* orthorhombic MnAl6, Ni atom occupying an Al lattice site (Ni(Al)) (site 1 of 3), substitution level 1/24: HSE06 hybrid DFT DOS near EF (about ±0.4 eV) 0.265 states/eV per atom
* Zr4GaSnN2 (P-6m2), neutral Zr on the Ga site (Zr(Ga)), 32-atom simulation cell: r2SCAN-L DOS near EF (about ±0.4 eV) 0.474 states/eV per atom